Relaxed structures from a DFT study of interstitial H near the interface of HfO2/SiO2 on Si(110)

They can include metastable forms and reference structures, such as a clean host or a free molecule. Learned potentials proposed many of the starting structures, and made any amorphous part.

A periodic cell (H5Hf34O130Si122, net moment 1 μB), relaxed in r2SCAN:
291
Lattice="10.8885 0 0 0 11.549 0 -0.6497 0.8591 35.8661" pbc="T T T"
Si 2.413 5.847 0.158
Si 6.726 7.969 0.245
Si 2.554 9.863 0.241
Si 6.772 3.956 0.328
Si 8.034 5.993 0.255
Si 1.195 7.905 0.309
Si 7.923 10.029 0.334
Si 1.24 0.226 0.539
Si 6.514 0.368 0.515
Si 8.113 2.045 0.509
Si 2.6 2.13 0.46
Si 1.119 3.935 0.524
Si 3.941 5.957 2.069
Si 5.32 7.902 2.168
Si 3.903 9.796 2.212
Si 5.372 4.065 2.258
Si 9.351 5.972 2.254
Si 10.741 7.907 2.275
Si 9.343 9.842 2.266
Si 5.199 0.2 2.395
Si 10.775 0.164 2.425
Si 9.447 2.094 2.411
Si 3.953 2.176 2.363
Si 10.71 4.048 2.433
Si 2.611 5.979 4.107
Si 6.632 7.885 4.148
Si 6.655 0.179 4.241
Si 6.677 4.067 4.214
Si 8.027 5.99 4.194
Si 1.21 7.887 4.201
Si 2.589 9.789 4.189
Si 8.007 9.799 4.21
Si 1.268 0.181 4.269
Si 7.999 2.114 4.256
Si 2.566 2.152 4.255
Si 1.227 4.08 4.294
Si 10.74 0.186 6.116
Si 5.311 4.056 6.129
Si 3.937 5.972 6.091
Si 9.39 5.983 6.119
Si 5.303 7.886 6.089
Si 10.763 7.892 6.142
Si 3.953 9.806 6.126
Si 9.376 9.806 6.142
Si 5.299 0.193 6.154
Si 3.953 2.132 6.152
Si 9.386 2.12 6.175
Si 10.744 4.058 6.208
Si 8.026 5.981 8.022
Si 6.648 7.88 8.013
Si 1.242 11.736 7.984
Si 6.649 0.198 8.081
Si 2.59 2.123 8.069
Si 8.028 2.118 8.119
Si 1.229 4.043 8.133
Si 6.678 4.053 8.051
Si 2.595 5.958 8.062
Si 1.249 7.899 8.056
Si 2.602 9.819 8.068
Si 8.003 9.809 8.078
Si -0.161 11.72 9.82
Si 9.433 5.989 9.901
Si 5.275 7.87 9.925
Si 9.427 2.111 10.045
Si 3.925 2.154 10.012
Si 5.343 4.04 9.984
Si 3.931 5.926 10.025
Si -0.121 7.911 9.966
Si 3.937 9.81 10.034
Si 9.374 9.813 10.007
Si 5.277 11.752 9.997
Si -0.146 4.065 10.066
Si 1.524 11.726 11.372
Si 2.425 2.233 11.845
Si 6.859 4.031 11.81
Si 8.11 5.994 11.797
Si 6.711 7.859 11.763
Si 1.245 7.849 11.884
Si 6.672 11.769 11.881
Si 8.104 2.065 12.009
Si 2.556 5.928 11.991
Si 2.58 9.776 11.99
Si 8.022 9.81 11.962
Si 1.016 4.075 12.139
H -0.047 0.299 12.393
Si 5.145 0.426 13.63
Si 3.851 2.344 13.618
Si 5.389 4.096 13.553
Si 5.404 7.972 13.668
Si 4.069 5.992 13.809
Si 9.284 6.011 13.814
Si -0.057 7.786 13.8
Si 4.136 9.89 13.768
Si 9.436 9.637 13.892
Si 10.52 11.721 13.869
Si 9.111 1.972 14.204
Si 10.434 4.009 14.178
O 1.135 11.87 14.585
H 5.826 0.705 14.895
H 8.282 6.227 14.896
O 6.38 8.292 14.951
O 3.29 2.777 15.146
O 5.636 3.961 15.23
O 0.855 7.822 15.203
O 3.499 5.474 15.304
O 8.763 9.237 15.353
O 3.918 9.628 15.395
O 8.104 1.595 15.477
O 0.266 4.247 15.673
Si 4.104 4.033 15.863
Si 7.257 9.199 15.951
O 6.865 10.776 16.078
Si 1.254 11.568 16.171
O 0.43 10.188 16.371
Si 0.913 8.655 16.58
Si 7.55 0.595 16.653
O 2.727 11.385 16.791
Si 3.45 9.932 16.89
O 0.535 1.182 16.975
Si -0.128 4.513 17.209
O 2.398 8.732 17.223
O 9.403 5.397 17.36
O 7.112 8.495 17.378
O 4.037 3.926 17.454
O 6.433 1.358 17.568
O 8.752 11.686 17.647
O -0.074 8.057 17.682
O 10.418 3.172 18.04
O 1.062 5.27 18.011
O 4.5 9.984 18.121
Si 0.48 1.927 18.387
O 7.038 5.891 18.646
Si 8.629 5.767 18.71
O 1.931 2.316 19.014
Si 6.468 1.797 19.135
O 8.969 7.343 19.166
Hf 6.831 7.942 19.213
Si 10.464 8.024 19.239
O 7.266 3.167 19.329
Hf 3.628 3.728 19.367
Hf 9.098 11.151 19.503
O -0.11 1.002 19.617
Si 1.242 5.57 19.617
O 4.751 7.929 19.668
Si 4.208 9.509 19.667
O 4.967 2.06 19.783
O 2.828 5.604 19.862
O 7.699 9.637 19.889
O 7.239 0.627 20.002
O 0.578 7.012 19.992
O 10.361 9.462 19.974
O 8.981 4.989 20.088
O 2.712 9.824 20.14
O 0.567 4.39 20.485
O 5.006 4.787 20.509
Hf 6.982 4.554 20.723
O 5.216 10.137 20.763
O 6.681 6.723 21.02
Hf 1.597 1.473 21.078
O 2.971 2.975 21.157
Hf 4.465 6.648 21.42
O 9.024 11.306 21.54
Hf 6.898 10.777 21.626
O 3.161 12.044 21.802
Hf 10.082 4.676 21.929
Hf 4.569 2.12 21.998
O 3.068 7.976 22.022
O 0.708 11.211 21.996
O 6.377 3.067 22.059
O 9.53 7.445 22.086
Hf 9.978 9.438 22.232
Hf 2.471 10.008 22.152
O 8.059 5.031 22.533
O 7.788 9.214 22.601
O 5.64 12.022 22.636
O 9.434 2.884 22.68
O 1.001 2.173 22.833
O 3.386 5.586 22.804
Hf 7.72 7.13 22.819
O 0.506 5.558 23.003
O 0.927 8.79 22.953
O 5.59 7.416 23.105
Hf 10.127 0.889 23.235
Hf 1.768 6.989 23.463
O 3.74 2.907 23.739
Hf 7.568 2.924 23.747
O 3.771 10.03 23.766
O 8.218 0.986 23.889
O 9.779 10.498 23.894
O 5.968 4.699 24.446
Hf 4.002 4.848 24.544
Hf 4.868 8.502 24.627
O 6.28 10.135 24.621
Hf 4.962 11.688 24.585
O 6.035 1.892 24.792
Hf 1.895 2.306 24.751
O 8.329 6.745 24.756
O 3.321 7.134 24.839
O 0.175 1.154 25.015
O 3.121 0.778 25.262
O 2.064 4.289 25.279
O 0.676 6.821 25.367
Hf 8.27 10.547 25.408
O 7.951 3.532 25.645
Hf 7.144 5.458 26.016
O 5.855 7.093 26.001
O 9.717 9.234 26.008
Hf 9.789 7.354 26.127
O 8.859 12.039 26.489
O 4.506 9.249 26.61
O 5.273 11.818 26.643
Hf 6.438 2.355 26.738
O 3.88 5.426 26.655
Hf 1.735 5.688 26.814
O 1.588 2.054 26.889
O 7.365 9.822 27.064
Hf -0.116 12.071 27.052
O 4.39 2.576 27.177
O 8.57 6.151 27.335
Hf 3.249 0.802 27.415
O 6.22 4.289 27.401
O 1.732 10.846 27.381
Hf 4.456 7.347 27.469
O 0.13 4.668 27.568
O 2.444 7.558 27.613
Hf 5.732 10.209 27.93
O -0.123 7.413 27.985
Hf 1.114 9.048 28.265
Hf 4.386 4.184 28.42
O 6.795 1.682 28.531
O -0.439 1.754 28.492
O 2.447 4.563 28.481
O 10.369 10.448 28.462
Hf 1.028 3.046 28.706
O 5.366 8.503 28.946
Hf 9.764 5.676 28.98
O 4.893 6.061 29.034
O 4.293 11.443 29.017
O 2.63 1.84 29.263
O 8.009 11.305 29.619
O 8.247 4.628 29.734
Si 9.468 10.63 29.808
Si 7.297 1.173 29.966
O 0.185 4.344 30.132
O 1.722 8.977 30.078
O 4.682 3.297 30.307
O 9.13 9.16 30.285
Hf 4.101 1.145 30.595
O 8.34 2.193 30.63
O 9.749 6.75 30.645
Hf 5.35 7.209 30.645
O 6.026 0.916 30.924
O -0.513 11.454 30.856
Si 8.168 3.744 31.077
O 7.216 7.499 31.076
Si 8.773 7.896 31.201
O 3.985 8.401 31.366
Si 2.39 8.476 31.486
O 0.414 2.294 31.606
Si 0.049 3.883 31.699
Si 5.185 4.04 31.712
O 4.81 5.585 31.716
O 6.783 3.9 31.886
O 1.804 7.016 31.875
Si -0.241 0.878 32.101
O 9.389 4.077 32.116
O 3.278 11.753 32.104
O 1.109 4.636 32.657
O 9.022 8.363 32.732
O 1.986 9.481 32.675
O 4.421 3.077 32.799
O 9.27 1.107 32.911
Si 2.267 11.008 33.124
O 0.842 11.758 33.079
Si 1.297 6.182 33.154
O -0.17 6.624 33.637
Si 9.598 7.688 34.062
Si 4.362 3.042 34.432
O 2.285 6.401 34.445
Si 8.978 1.156 34.491
O 2.748 10.946 34.683
O 8.152 2.492 34.91
O 2.819 3.056 34.912
O 5.127 4.396 34.926
O 8.432 6.892 34.85
H 5.171 8.805 34.922
O 8.216 11.328 34.906
O 5.046 1.676 34.991
O -0.615 8.833 34.986
O -0.478 1.285 35.19
H -0.478 4.617 35.252

A periodic cell (H5Hf34O130Si122, net moment 1 μB), relaxed in r2SCAN:
291
Lattice="10.8885 0 0 0 11.549 0 -0.6497 0.8591 35.8661" pbc="T T T"
Si 2.396 5.853 0.154
Si 6.703 7.969 0.24
Si 2.539 9.864 0.237
Si 6.751 3.957 0.322
Si 8.014 5.994 0.252
Si 1.175 7.909 0.306
Si 7.897 10.03 0.32
Si 2.578 2.133 0.447
Si 1.222 0.225 0.54
Si 6.49 0.37 0.504
Si 8.093 2.045 0.492
Si 1.1 3.94 0.514
Si 3.92 5.961 2.064
Si 5.299 7.905 2.165
Si 3.88 9.799 2.209
Si 5.348 4.066 2.252
Si 9.329 5.975 2.252
Si 10.717 7.912 2.268
Si 9.321 9.848 2.251
Si 5.175 0.203 2.384
Si 10.758 0.166 2.431
Si 9.429 2.095 2.391
Si 3.925 2.178 2.354
Si 10.688 4.052 2.423
Si 2.583 5.985 4.096
Si 6.612 7.89 4.144
Si 6.633 0.182 4.227
Si 7.979 2.115 4.232
Si 2.537 2.155 4.249
Si 6.654 4.069 4.208
Si 8.002 5.992 4.191
Si 1.181 7.89 4.195
Si 2.561 9.792 4.184
Si 7.989 9.804 4.196
Si 1.239 0.183 4.286
Si 1.2 4.086 4.287
Si 5.275 0.198 6.137
Si 10.719 0.189 6.146
Si 3.928 2.136 6.141
Si 5.277 4.065 6.117
Si 3.906 5.981 6.076
Si 9.352 5.987 6.125
Si 5.278 7.889 6.083
Si 10.736 7.89 6.14
Si 3.932 9.81 6.112
Si 9.354 9.808 6.133
Si 9.362 2.126 6.15
Si 10.715 4.066 6.202
Si 6.627 4.059 8.045
Si 7.986 5.986 8.036
Si 6.604 7.89 8.02
Si 1.226 11.735 8.017
Si 6.627 0.203 8.058
Si 2.568 2.129 8.06
Si 7.985 2.14 8.069
Si 1.204 4.049 8.122
Si 2.577 5.957 8.054
Si 1.222 7.898 8.056
Si 2.581 9.812 8.052
Si 7.974 9.808 8.059
Si 9.41 6.01 9.905
Si 5.239 7.87 9.946
Si 10.7 11.744 9.855
Si 3.887 2.143 10.011
Si 9.408 2.155 9.95
Si 5.328 4.013 10.011
Si 3.914 5.916 10.022
Si -0.139 7.93 9.972
Si 3.901 9.818 10.023
Si 9.343 9.832 9.979
Si 5.248 11.75 9.966
Si -0.159 4.093 10.062
Si 2.369 2.175 11.846
Si 6.901 3.941 11.8
Si 8.089 5.949 11.803
Si 6.695 7.829 11.767
Si 1.116 11.751 11.753
Si 1.249 7.872 11.879
Si 7.997 9.785 11.93
Si 6.613 11.715 11.859
Si 8.261 1.818 12.014
Si 2.554 5.932 11.987
Si 2.516 9.851 11.968
H 9.27 0.536 12.07
Si 1.022 4.074 12.133
Si 5.406 4.039 13.526
Si 5.129 0.416 13.627
Si 3.82 2.321 13.608
Si 5.394 7.99 13.675
Si -0.151 11.747 13.703
Si 4.098 5.982 13.789
Si 9.281 6.029 13.811
Si -0.077 7.818 13.783
Si 9.464 9.716 13.821
Si 4.083 9.9 13.758
Si 9.24 1.946 14.216
Si 10.453 4.039 14.186
O 1.24 11.803 14.668
H 5.883 0.696 14.852
H 8.283 6.248 14.897
O 6.367 8.342 14.953
O 3.282 2.768 15.139
O 5.645 3.919 15.201
O 0.824 7.845 15.193
O 3.532 5.453 15.277
O 8.765 9.339 15.281
O 3.85 9.664 15.385
O 8.238 1.531 15.479
O 0.298 4.284 15.675
Si 4.118 4.01 15.848
Si 7.285 9.231 15.935
O 6.856 10.793 16.115
Si 1.25 11.534 16.247
O 0.403 10.169 16.452
Si 0.903 8.636 16.593
Si 7.605 0.587 16.66
Si 3.438 9.901 16.909
O 2.7 11.346 16.929
O 0.52 1.181 16.991
Si -0.102 4.528 17.212
O 2.4 8.681 17.216
O 4.059 3.919 17.44
O 9.427 5.408 17.366
O 7.2 8.49 17.353
O 6.504 1.396 17.556
O -0.063 8.005 17.695
O 8.785 11.653 17.663
O 10.433 3.187 18.039
O 1.089 5.271 18.023
O 4.532 9.918 18.105
Si 0.488 1.939 18.395
O 7.06 5.886 18.642
Si 8.651 5.762 18.718
O 1.945 2.322 19.01
Si 6.509 1.802 19.132
O 8.984 7.334 19.191
Hf 6.858 7.941 19.186
O 7.309 3.166 19.347
Si 10.483 8.006 19.254
Hf 3.655 3.723 19.357
Hf 9.131 11.138 19.513
O -0.098 1.018 19.633
Si 1.266 5.56 19.63
O 4.779 7.908 19.67
Si 4.23 9.485 19.661
O 5 2.062 19.769
O 2.853 5.595 19.869
O 7.718 9.627 19.89
O 7.262 0.619 19.997
O 0.596 6.997 20.015
O 10.387 9.451 19.98
O 9.006 4.984 20.095
O 2.734 9.806 20.127
O 0.591 4.375 20.493
O 5.031 4.78 20.506
Hf 7.006 4.554 20.733
O 5.231 10.128 20.755
O 6.708 6.722 21.016
Hf 1.615 1.476 21.073
O 2.997 2.97 21.148
Hf 4.489 6.64 21.418
O 9.041 11.298 21.548
Hf 6.913 10.768 21.619
O 3.18 12.039 21.788
Hf 10.103 4.665 21.934
Hf 4.591 2.114 21.99
O 3.091 7.97 22.019
O 0.727 11.209 21.993
O 6.395 3.063 22.065
O 9.553 7.447 22.099
Hf 2.492 10.004 22.139
Hf 9.999 9.436 22.242
O 8.081 5.028 22.539
O 7.803 9.214 22.609
O 5.657 12.015 22.632
O 9.45 2.877 22.687
O 1.018 2.172 22.829
O 3.403 5.579 22.803
Hf 7.738 7.129 22.817
O 0.525 5.553 23.005
O 0.952 8.789 22.952
O 5.609 7.408 23.104
Hf 10.143 0.885 23.233
Hf 1.787 6.987 23.459
O 3.758 2.896 23.733
Hf 7.584 2.915 23.753
O 3.787 10.027 23.757
O 8.235 0.978 23.891
O 9.803 10.497 23.903
O 5.982 4.69 24.448
Hf 4.016 4.838 24.54
Hf 4.882 8.499 24.621
O 6.29 10.134 24.625
Hf 4.97 11.684 24.581
Hf 1.907 2.303 24.746
O 6.052 1.882 24.796
O 8.339 6.735 24.757
O 3.334 7.132 24.839
O 0.187 1.157 25.013
O 3.128 0.774 25.259
O 2.078 4.285 25.274
O 0.687 6.819 25.365
Hf 8.279 10.548 25.406
O 7.963 3.526 25.65
Hf 7.152 5.453 26.016
O 5.867 7.091 26
O 9.714 9.224 26.008
Hf 9.798 7.345 26.125
O 8.872 12.039 26.486
O 4.513 9.247 26.601
O 5.269 11.815 26.64
Hf 6.449 2.349 26.741
O 3.892 5.422 26.65
Hf 1.746 5.684 26.807
O 1.598 2.056 26.887
O 7.372 9.837 27.07
Hf -0.107 12.076 27.05
O 4.4 2.574 27.178
O 8.577 6.148 27.337
Hf 3.255 0.802 27.413
O 6.233 4.281 27.405
O 1.739 10.846 27.376
Hf 4.461 7.347 27.46
O 0.139 4.671 27.565
O 2.448 7.556 27.607
Hf 5.732 10.212 27.924
O -0.121 7.415 27.989
Hf 1.119 9.048 28.26
Hf 4.395 4.185 28.415
O 6.806 1.65 28.525
O -0.432 1.759 28.49
O 2.455 4.565 28.478
O -0.509 10.456 28.461
Hf 1.036 3.049 28.702
O 5.357 8.507 28.941
Hf 9.77 5.676 28.98
O 4.901 6.064 29.027
O 4.296 11.444 29.018
O 2.634 1.841 29.264
O 8.026 11.295 29.649
O 8.25 4.629 29.732
Si 9.492 10.633 29.815
Si 7.304 1.163 29.97
O 0.19 4.342 30.131
O 1.732 8.98 30.072
O 4.691 3.297 30.301
O 9.183 9.158 30.295
Hf 4.104 1.146 30.594
O 8.342 2.195 30.627
Hf 5.353 7.217 30.636
O 9.749 6.74 30.653
O 6.029 0.916 30.925
O -0.484 11.462 30.857
O 7.221 7.52 31.046
Si 8.169 3.745 31.075
Si 8.78 7.897 31.196
O 3.988 8.403 31.371
Si 2.392 8.483 31.483
O 0.421 2.301 31.619
Si 0.05 3.887 31.7
Si 5.188 4.043 31.706
O 4.818 5.59 31.709
O 6.785 3.9 31.887
O 1.799 7.026 31.874
Si -0.232 0.883 32.107
O 9.39 4.078 32.114
O 3.279 11.762 32.109
O 1.106 4.647 32.657
O 9.001 8.357 32.734
O 1.983 9.491 32.669
O 4.413 3.084 32.79
O 9.271 1.103 32.907
Si 2.268 11.014 33.127
O 0.845 11.769 33.097
Si 1.29 6.192 33.152
O -0.177 6.632 33.638
Si 9.583 7.688 34.062
Si 4.343 3.047 34.422
O 2.276 6.412 34.445
Si 8.954 1.151 34.481
O 2.747 10.942 34.687
O 8.126 2.49 34.89
O 2.799 3.059 34.9
O 5.104 4.4 34.921
O 8.421 6.888 34.855
H 5.146 8.802 34.918
O 8.181 11.326 34.884
O 5.025 1.68 34.981
O -0.635 8.839 34.984
O -0.516 1.272 35.209
H -0.498 4.624 35.244

A periodic cell (H5Hf34O130Si122, charge +1), relaxed in r2SCAN:
291
Lattice="10.8885 0 0 0 11.549 0 -0.6497 0.8591 35.8661" pbc="T T T"
Si 2.4 5.848 0.15
Si 8.02 5.993 0.248
Si 6.71 7.967 0.239
Si 2.544 9.862 0.233
Si 6.76 3.956 0.324
Si 1.183 7.906 0.303
Si 7.903 10.028 0.323
Si 2.583 2.131 0.448
Si 1.229 0.223 0.539
Si 6.497 0.369 0.51
Si 8.099 2.044 0.5
Si 1.105 3.937 0.516
Si 3.926 5.958 2.064
Si 9.338 5.973 2.249
Si 5.306 7.902 2.164
Si 3.888 9.796 2.209
Si 5.356 4.066 2.254
Si 10.727 7.908 2.269
Si 9.33 9.843 2.255
Si 5.181 0.201 2.39
Si 10.763 0.163 2.428
Si 9.437 2.093 2.402
Si 3.935 2.177 2.355
Si 10.695 4.05 2.426
Si 2.596 5.98 4.1
Si 6.62 7.885 4.142
Si 6.642 0.179 4.231
Si 7.985 2.114 4.244
Si 2.546 2.154 4.247
Si 6.664 4.068 4.208
Si 8.013 5.99 4.189
Si 1.192 7.885 4.196
Si 2.57 9.787 4.184
Si 7.994 9.8 4.198
Si 1.252 0.18 4.275
Si 1.209 4.084 4.288
Si 5.285 0.193 6.141
Si 10.719 0.189 6.122
Si 3.944 2.133 6.133
Si 5.295 4.058 6.12
Si 3.92 5.973 6.082
Si 9.361 5.985 6.123
Si 5.288 7.885 6.081
Si 10.744 7.888 6.137
Si 3.943 9.805 6.112
Si 9.36 9.803 6.134
Si 9.368 2.126 6.167
Si 10.724 4.064 6.204
Si 1.247 0.19 7.971
Si 7.992 5.982 8.032
Si 6.612 7.888 8.02
Si 6.634 0.197 8.066
Si 2.584 2.132 8.05
Si 8.008 2.12 8.105
Si 1.213 4.045 8.124
Si 6.647 4.046 8.051
Si 2.584 5.958 8.055
Si 1.231 7.895 8.051
Si 2.59 9.812 8.051
Si 7.984 9.807 8.065
Si -0.176 11.721 9.803
Si 9.414 5.988 9.899
Si 5.247 7.876 9.945
Si 3.913 2.141 9.996
Si 9.415 2.117 10.023
Si 5.324 4.034 10
Si 3.912 5.924 10.026
Si -0.135 7.906 9.96
Si 3.911 9.825 10.026
Si 9.362 9.807 9.986
Si 5.277 11.748 9.991
Si -0.158 4.069 10.058
Si 1.335 11.728 11.543
Si 2.406 2.226 11.846
Si 6.855 4.023 11.815
Si 8.103 5.991 11.8
Si 6.705 7.86 11.766
Si 1.229 7.839 11.877
Si 8.021 9.815 11.949
Si 6.659 11.764 11.886
Si 8.102 2.051 11.996
Si 2.554 5.927 11.995
Si 2.548 9.78 12.011
Si 1.003 4.077 12.13
H -0.036 0.362 12.418
Si 5.138 0.427 13.641
Si 3.841 2.339 13.617
Si 5.38 4.092 13.55
Si 5.405 7.977 13.674
Si 4.068 5.995 13.815
Si 9.272 6.006 13.822
Si -0.05 7.764 13.81
Si 4.129 9.893 13.781
Si 9.445 9.614 13.87
Si 10.557 11.707 13.94
Si 9.12 1.978 14.188
Si 10.44 4.012 14.183
O 1.173 11.889 14.607
H 5.82 0.713 14.903
H 8.277 6.223 14.908
O 6.394 8.31 14.938
O 3.271 2.782 15.132
O 5.624 3.944 15.219
O 0.865 7.812 15.203
O 3.499 5.471 15.301
O 8.768 9.272 15.332
O 8.132 1.556 15.449
O 3.911 9.614 15.399
O 0.267 4.247 15.667
Si 4.095 4.027 15.869
Si 7.266 9.208 15.957
O 6.86 10.781 16.077
Si 1.295 11.569 16.203
O 0.463 10.187 16.334
Si 0.925 8.65 16.583
Si 7.567 0.587 16.661
O 2.765 11.38 16.812
Si 3.471 9.914 16.909
O 0.553 1.175 16.983
Si -0.126 4.515 17.211
O 2.405 8.724 17.23
O 9.403 5.395 17.351
O 7.14 8.488 17.37
O 4.032 3.913 17.45
O 6.46 1.373 17.56
O 8.776 11.673 17.633
O -0.082 8.078 17.674
O 10.422 3.165 18.024
O 1.065 5.276 17.998
O 4.528 9.962 18.125
Si 0.488 1.931 18.398
O 7.044 5.895 18.635
Si 8.633 5.765 18.707
O 1.938 2.318 19.014
Si 6.482 1.801 19.137
O 8.979 7.34 19.162
Hf 6.84 7.939 19.22
Si 10.469 8.027 19.239
O 7.28 3.17 19.326
Hf 3.643 3.729 19.381
Hf 9.103 11.147 19.509
O -0.106 1.002 19.618
Si 1.252 5.571 19.609
O 4.764 7.923 19.671
Si 4.226 9.502 19.68
O 4.98 2.06 19.778
O 2.837 5.599 19.848
O 7.709 9.635 19.882
O 7.248 0.623 19.992
O 0.595 7.018 19.975
O 10.371 9.465 19.971
O 8.99 4.986 20.081
O 2.729 9.829 20.137
O 0.572 4.392 20.471
O 5.019 4.791 20.511
Hf 6.994 4.553 20.729
O 5.235 10.13 20.771
O 6.703 6.726 21.014
Hf 1.608 1.468 21.085
O 2.983 2.973 21.156
Hf 4.482 6.651 21.437
O 9.034 11.306 21.537
Hf 6.912 10.78 21.64
O 3.173 12.044 21.806
Hf 10.094 4.672 21.928
Hf 4.58 2.122 22.011
O 3.082 7.978 22.02
O 0.719 11.21 21.995
O 6.389 3.066 22.058
O 9.548 7.448 22.082
Hf 9.995 9.44 22.237
Hf 2.486 10.007 22.158
O 8.074 5.033 22.529
O 7.802 9.213 22.598
O 5.65 12.023 22.638
O 9.445 2.884 22.682
O 1.012 2.174 22.832
O 3.397 5.585 22.804
Hf 7.739 7.13 22.821
O 0.52 5.554 22.997
O 0.943 8.79 22.955
O 5.607 7.414 23.103
Hf 10.136 0.891 23.241
Hf 1.778 6.987 23.466
O 3.751 2.908 23.74
Hf 7.577 2.922 23.752
O 3.783 10.028 23.768
O 8.225 0.984 23.882
O 9.789 10.499 23.895
O 5.98 4.696 24.445
Hf 4.014 4.852 24.55
Hf 4.884 8.501 24.632
O 6.294 10.134 24.618
Hf 4.97 11.686 24.591
O 6.045 1.89 24.795
Hf 1.904 2.309 24.755
O 8.341 6.743 24.755
O 3.336 7.131 24.836
O 0.183 1.16 25.017
O 3.129 0.78 25.262
O 2.075 4.292 25.28
O 0.686 6.821 25.364
Hf 8.279 10.544 25.416
O 7.962 3.53 25.647
Hf 7.154 5.456 26.019
O 5.866 7.092 26.001
O 9.727 9.233 26.01
Hf 9.801 7.352 26.128
O 8.867 12.041 26.488
O 4.519 9.25 26.607
O 5.279 11.817 26.644
Hf 6.448 2.352 26.743
O 3.889 5.427 26.657
Hf 1.743 5.689 26.819
O 1.596 2.056 26.89
O 7.373 9.823 27.069
Hf -0.109 12.074 27.055
O 4.4 2.575 27.179
O 8.579 6.152 27.336
Hf 3.255 0.803 27.417
O 6.23 4.286 27.402
O 1.739 10.848 27.38
Hf 4.465 7.348 27.47
O 0.137 4.669 27.57
O 2.453 7.561 27.611
Hf 5.739 10.212 27.934
O -0.111 7.41 27.986
Hf 1.122 9.051 28.265
Hf 4.394 4.185 28.419
O 6.802 1.67 28.532
O -0.431 1.755 28.496
O 2.455 4.566 28.482
O -0.511 10.453 28.464
Hf 1.035 3.049 28.705
O 5.364 8.507 28.949
Hf 9.77 5.675 28.981
O 4.902 6.063 29.035
O 4.298 11.444 29.02
O 2.637 1.841 29.264
O 8.019 11.301 29.634
O 8.251 4.629 29.736
Si 9.482 10.631 29.813
Si 7.303 1.169 29.971
O 0.19 4.342 30.135
O 1.731 8.982 30.078
O 4.69 3.297 30.306
O 9.156 9.159 30.29
Hf 4.106 1.145 30.594
O 8.344 2.194 30.634
Hf 5.354 7.213 30.645
O 9.754 6.745 30.651
O 6.03 0.916 30.928
O -0.497 11.455 30.862
Si 8.171 3.745 31.079
O 7.222 7.506 31.067
Si 8.779 7.895 31.197
O 3.989 8.402 31.377
Si 2.394 8.482 31.487
O 0.42 2.297 31.62
Si 0.051 3.884 31.702
Si 5.19 4.043 31.708
O 4.815 5.588 31.718
O 6.787 3.9 31.891
O 1.802 7.024 31.878
Si -0.235 0.879 32.106
O 9.392 4.078 32.12
O 3.278 11.762 32.111
O 1.107 4.642 32.663
O 9.015 8.359 32.733
O 1.985 9.487 32.677
O 4.419 3.082 32.797
O 9.271 1.104 32.912
Si 2.267 11.013 33.124
O 0.841 11.765 33.099
Si 1.296 6.187 33.152
O -0.166 6.631 33.654
Si 9.59 7.688 34.061
Si 4.348 3.046 34.424
O 2.284 6.402 34.448
Si 8.96 1.152 34.484
O 2.748 10.945 34.688
O 8.133 2.489 34.903
O 2.805 3.058 34.906
O 5.108 4.398 34.932
O 8.426 6.889 34.854
H 5.147 8.802 34.922
O 8.19 11.326 34.895
O 5.028 1.68 34.993
O -0.635 8.838 34.994
O -0.51 1.276 35.214
H -0.501 4.618 35.253
